[LC-ωPBE-D3(BJ)/SMD//B3LYP-D4] Si-Si bond oxidation in an aqueous medium with HO2⁻ as the oxidant (silicon represented by a SiF3-Si(SiH3)3 cluster), 3 further explicit waters, etchant at 1 mol/L, multistep oxidation (remark: this method missed its lab check): relative Gibbs energy of the pre-reactive complex (25 °C, separated reactants as zero) = 21.6 kJ mol⁻¹, Gibbs energy of the addition intermediate at 25 °C measured from the isolated reactants = -54.8 kJ mol⁻¹, Gibbs energy of the second transition state relative to the separated reactants (2 Si-O bonds form, Si-Si breaks, O-O breaks and 2 H transfers, 25 °C) = -1.7 kJ/mol, Gibbs free energy of the product complex relative to the separated reactants at 25 °C = -568.4 kJ mol⁻¹
[r2SCAN+rVV10] α-cristobalite SiO2(101) with 4.9 single silanols per nm², Si atom (in C2H7OSi; bonded to O and 2 C, and to O of the surface) of the adsorbed product of the step O-SiMe2(NMe2)* + H2O → O-SiMe2(OH)* + HNMe2 (earlier: SiMe2(NMe2)2 binds at O-H and loses NMe2 as HNMe2), coverage 0.61 per nm² (remark: the product may have lower forms): bonded Si–O distance = 1.66 Å, bonded Si–C distance = 1.85 Å, distance from adsorbate Si to the bonded surface O atom = 1.63 Å, Δz above the uppermost heavy atom of the adsorbate-free surface = 1.5 Å
[LAK on r2SCAN geometries] non-crystalline In–Ga–Zn oxide with [In]:[Ga]:[Zn] = 4:1:1, O atom (bonded to 2 In, 1 Ga and 1 Zn; 2.83 Å from the defect) at an O vacancy (charge 0; the missing O was bonded to 2 In and 2 Ga; nearest metals Ga at 1.5 Å, Ga at 1.7 Å, In at 2.3 Å, In at 2.4 Å and Ga at 3.4 Å) (remark: such values missed their lab check; a learned potential made the glass; the structure isn't a minimum in HSE06): NQCC C_Q for ¹⁷O = -1.76 MHz
[PBEsol ΔSCF on r2SCAN+rVV10 geometries] bare (100) face of TiN, C atom (bonded to O and 2 C, and to Ti of the surface) of intact adsorbed acetone, coverage 0.86 per nm² (remark: not checked against measurements): core-level C 1s binding-energy shift (relative to C bonded to O and 2 C in gaseous acetone, after adding the adsorbate-free surface's work function) = -5.98 eV
[LAK on r2SCAN geometries] non-crystalline In–Ga–Zn oxide with [In]:[Ga]:[Zn] = 5:1:3, O atom (bonded to 2 In and 1 Zn; to 1 In and 2 Zn without the defect; 2.67 Å from the defect) at interstitial H (charge -1; as H on metal; nearest metals Zn at 1.7 Å, In at 1.9 Å, In at 2.9 Å, Zn at 3.1 Å and In at 3.5 Å) (remark: such values missed their lab check; a learned potential made the glass; usually not the lowest form at this charge; includes a lasting rearrangement of the glass): NQCC C_Q for ¹⁷O = 4.32 MHz
[r2SCAN+rVV10] Al(111) with adsorbed HCl and no other surface species or termination layer, coverage 0.91 per nm², intact (remark: at best metastable, as a reacted form is lower in r2SCAN+rVV10): surface deformation energy = 0.00 eV, adsorbate deformation energy = 0.01 eV, interaction energy of the deformed adsorbate and surface = -0.20 eV, E_ads,nl (nonlocal dispersion part of the adsorption energy) = -0.08 eV, change in vibrational zero-point energy (ZPE) due to adsorption = 0.00 eV, highest harmonic ν̃ of the adsorbate = 2635 cm⁻¹
[r2SCAN-D4/SMD//B3LYP-D4] the aqueous oxidation of the Si-Si bond of SiH2(OH)-SiH2BH3⁻ (a cluster model of boron-doped silicon) by HO2⁻, 3 further explicit waters, etchant at 1 mol/L, multistep oxidation (remark: this method missed its lab check; the change with temperature is unreliable; continuum solvation is poor at so high a charge): log10 of the Eyring rate constant per bond (s⁻¹) at 80 °C and 1 M etchant = 6.8
[PBE0-D3(BJ)/SMD//B3LYP-D4 with no outer waters] [Cu(H2O)6]²⁺ + HS⁻ = [Cu(HS)(H2O)4]⁺ + 2 H2O (aqueous), ligand, in any protonation state: sulfide (remark: the same calculation in ωB97M-V/SMD missed its lab check; the method's mean absolute error on like measurements is 8.8 log units): common logarithm of the equilibrium binding constant at 25 °C = 18.0
[r2SCAN-D4//ωB97X-D3(BJ)] gas-phase dissociative electron attachment e⁻ + iPrOH → (CH3)2COH⁻ + H, parent molecule: isopropanol (remark: not checked against measurements): 0 K thermochemical threshold energy = 3.87 eV
[PBEsol] Sn_6 cluster on the bare buckled-dimer Si(100) surface in its p(2×2) cell, unreacted with the surface (remark: the same calculation in r2SCAN+rVV10 missed its lab check; a larger cell may hold a lower, longer shape; the flat form isn't level): energy of the heaped or upright form less the flat-lying form = 0.68 eV
[r2SCAN ΔSCF] sapphire (alumina), complex formed by a F dopant on an O site and a Zn dopant on an Al site, charge 0, atom: F with 3 Al at 1.89 to 2.15 Å and 1 Zn at 2.36 Å, part of the defect (remark: such values missed their lab check, which had only other elements): ΔEB(F 1s) relative to F_O (q = +1) = -0.75 eV, initial-state contribution to the F 1s core-level shift relative to substitutional F on the O site in charge state +1 = -0.77 eV, core-hole screening contribution to the F 1s binding-energy shift with respect to substitutional F_O with charge +1 = 0.02 eV
[ωB97M-V//ωB97X-D3(BJ)] the gas-phase dissociation CClBr3⁻ → CBr3⁻ + Cl (remark: not checked against measurements): E_diss at 0 K = 2.11 eV
[scalar-relativistic r2SCAN] two-atom system of uncharged Rb and Rh in free space, lowest electronic state found, positive if the Rh end is positive: dipole moment at R = 0.7 Å = 1.03 D, dipole moment at R = 0.8 Å = -0.52 D, dipole moment at R = 0.9 Å = -0.79 D, dipole moment at R = 1 Å = 0.13 D, dipole moment at R = 1.1 Å = 0.84 D, dipole moment at R = 1.2 Å = 1.08 D
[LDA] monoclinic HfO2, space group P21/c, with Y on 12.5% and Nb on 12.5% of cation sites, stress-free, one quasi-random Hf24Y4Nb4O64 cell: orientationally averaged static dielectric constant, clamped cell = 19.1, smallest principal static relative permittivity, strain-clamped = 15.3, intermediate principal static dielectric constant (strain-clamped) = 19.9, highest principal static relative permittivity at constant strain = 22.1
[r2SCAN] TiSi2 (space group Cmcm), O migration by the interstitial mechanism (remark: not checked against measurements; reaching this path from the most stable site may cost more): activation energy for migration in the (010) plane neglecting zero-point energy = 0.76 eV, migration energy Em within the (010) plane including zero-point energy = 0.73 eV
[PBEsol] hexagonal wurtzite AlN, (0001) film at -2% biaxial strain (remark: not checked against measurements): κ⊥ (static, perpendicular to c, fixed strain) = 7.95, clamped static relative permittivity along the c axis = 9.41
[LAK + a wind-force scattering model] AuAl2 (purple plague) (space group Fm-3m, no. 225), single Al self-diffusion hop by the vacancy mechanism, 3.01 Å jump with fractional vector 0, 0, 0.5 (remark: the same calculation in r2SCAN missed its lab check): electron-wind coefficient K = Z*_wind ρ for current along the jump (negative for a push along the electron flow) = -81 μΩ·cm
[PBEsol + Boltzmann transport with a constant mean free path] CaSb2 (calcium diantimonide) (space group P21/m, no. 11), r2SCAN structure, axes b < a < c (remark: the same calculation in r2SCAN missed its lab check; without dispersion, so weakly bound layers or chains may lie too far apart; a component's sign depends on the scattering that is assumed; so anisotropic that a polycrystal's value can lie far from the mean): low-field ordinary Hall constant at 295 K, averaged over field directions (positive if hole-like) = 8.59 ×10⁻¹⁰ m³/C
[r2SCAN] polar orthorhombic Hf0.5Zr0.5O2 (space group 29) with cation-site Bi at 18.8% and compensating O vacancies on 4.69% of the O sublattice, stress-free, one quasi-random Hf13Zr13Bi6O61 cell, single domain, axis 1 the long one and 3 along the polarization as counted from fluorite (remark: not checked against measurements): piezoelectric coefficient e33 = -0.10 C m⁻², piezoelectric coefficient e31 = -0.86 C m⁻², piezoelectric coefficient e32 = -1.90 C m⁻², piezoelectric coefficient e15 = -0.12 C m⁻², piezoelectric coefficient e24 = 0.56 C m⁻²
[r2SCAN with semicore states] non-crystalline In–Ga–Zn oxide with [In]:[Ga]:[Zn] = 3:1:2, O atom (bonded to 2 In and 1 Zn at 1.94 to 2.13 Å), defect-free, quenched sample 7 (remark: such values missed their lab check; a learned potential made the glass): NQCC C_Q for ¹⁷O = -2.23 MHz
[r2SCAN+rVV10] Si0.5Ge0.5(100)-(2×1), with one Cl on each dimer atom, etch step (*Ge)2(*SiCl)GeCl + HCl(g) → (*Ge)2GeCl2 + *SiHCl (HCl breaking the Ge-Si dimer bond), at the Ge that starts bonded to Cl at 2.16, Ge at 2.44, Ge at 2.45 and Si at 2.47 Å, whose 2.47 Å bond breaks, 1.22 nm² cell (remark: one random arrangement of the alloy): zero-point vibrational energy (ZPVE) correction to the barrier height from the adsorbed state = -0.06 eV, change in zero-point energy from the separated reactants to the transition state = -0.03 eV, change in zero-point energy upon adsorption, before reaction = 0.03 eV, ΔZPE of reaction, from isolated reactants to product = 0.07 eV
[PBEsol] zircon-type ZrSiO4, Mg interstitial migration, path: the lowest for long-range travel along one line, charge +2 (remark: not checked against measurements): activation barrier for hopping = 0.29 eV, migration volume (positive if pressure raises the barrier) = 1.4 Å^3, rate of change of the diffusion barrier with equibiaxial tensile strain in the (001) plane = -50 meV/%, strain sensitivity of the diffusion (migration) barrier, ∂Em/∂ε, uniaxial stress along [100], tension positive = -24 meV/%
[rev-vdW-DF2] cyclo[CCCH2CHCHCHCH2CH]* on Rh(211) (remark: this method missed its lab check): formation energy (reference species: CH4(g), H2(g)) = 6.75 eV
[LAK + Landauer transport] (43-73) twin interface in hcp Ru (remark: the same calculation in r2SCAN missed its lab check; a lower structure may exist): specific resistance (resistance × area) = 0.654 fΩ m², average probability of electron reflection = 50.3 %, Landauer conductance per unit area = 0.7696 ×10¹⁵ S/m²
[HSE06] amorphous Al2O3 on amorphous InGaZn4O7, added N atom (bonded to 1 H at 1.02 Å and 3 Zn at 1.94 to 2.03 Å; 2.0 Å into the amorphous InGaZn4O7 from the interface) at N on O's site with added H (charge 0; 1.7 Å into the amorphous InGaZn4O7 from the interface) in a stack (remark: one small model of the interface; a lower structure may be missing): nitrogen partial atomic charge (IAO scheme, ground state) = -1.54 e
[HSE06 (partly with r2SCAN force constants) + T-matrix and Boltzmann transport] β-gallium oxide, Pt dopant on a Ga site, octahedral Ga site, charge +1, no free-carrier scattering, 1e20 defects/cm³, averaged over directions (remark: the same calculation in r2SCAN missed its lab check on dopants that give free carriers; the defect's scattering is probably a little low): lattice thermal conductivity κL at 300 K including only the force-constant perturbation of the defect = 15.4 W m⁻¹ K⁻¹
[B3LYP-D4/C-PCM] the aqueous cleavage of the Si-Ge bond of SiH(GeH3)(OH)-GeH3 (a cluster model of SiGe) by water, 3 further explicit waters, in pure water, direct path with no adduct (remark: this method missed its lab check; ωB97M-V's barriers for Ge and SiGe are far above those from measured etch rates): Gibbs free energy increase at 25 °C between the two points that define the ωB97M-V barrier = 92.6 kJ mol⁻¹
[r2SCAN ΔSCF on r2SCAN+rVV10 geometries] bare RuAl(110), O atom (in CO; bonded to C; one of 2 alike) of reacted W(CO)6 (split into C4O4W (on Al and Ru) and 2 × CO (on Ru)), coverage 1.00 per nm² (remark: its lab check passed, but had no case like this; other products may be lower): O 1s core-level binding energy relative to EF (calibrated against one experimental peak) = 531.64 eV
[HSE06] cubic boron nitride, N self-interstitial, in its lowest form at each charge (remark: not checked against measurements): lowest eigenvalue of the elastic dipole tensor in charge state +1, with the Fermi level at the VBM (positive for lattice expansion) = 18.4 eV, second-largest principal value of the elastic dipole tensor Pij at q = +1 with the Fermi level at the valence band edge (positive sign for expansion) = 18.4 eV, largest principal value of the elastic dipole tensor in charge state +1 with the Fermi level at the VBM (positive for lattice expansion) = 41.2 eV
[r2SCAN+rVV10] single Br atom on a freestanding 1H-WS2 monolayer with one S vacancy in the top surface (remark: bonds of the sheet break open; the atom probably desorbs more easily than it passes): zero-point correction to the barrier to pass through the sheet from where it lands (from above) = 0.00 eV
[RPBE//rev-vdW-DF2] Co(CH3N(CH3)CH2CHN(CH3)CH3)* → Co* + CH3N(CH3)CH2CHN(CH3)CH3* on the Si-terminated CoSi2(111) surface: Ea from the adsorbed reactant = 0.86 eV
[r2SCAN + transition-state theory with a kT/h prefactor] an O vacancy near the interface of amorphous Al2O3 on amorphous In3GaZn2O8, 0.4 Å into the amorphous Al2O3 from interface 2, total charge +1, reaction: H in the O vacancy → the vacancy + H on a nearby anion (remark: one path at one site in one model; not checked against measurements): log10 of the forward rate constant (s⁻¹) from the ZPE-corrected barrier at 125 °C = -7.4, log10 of the forward rate constant (s⁻¹) from the ZPE-corrected barrier at 400 °C = 1.1